Calculated properties

[PBEsol] BaSrTi2O6 in Cm: shortest distance from Sr to its first shell of neighbours = 2.667 Å, longest distance from Sr to its first shell of neighbours = 2.896 Å
[PBEsol] SrGa2As2 in P21/c: shortest distance from Sr to its first shell of neighbours = 3.132 Å, longest distance from Sr to its first shell of neighbours = 3.934 Å
[PBEsol] SrTiO3 in Amm2, at 6 GPa (remark: doubtful): shortest distance from Sr to its first shell of neighbours = 2.723 Å, longest distance from Sr to its first shell of neighbours = 2.732 Å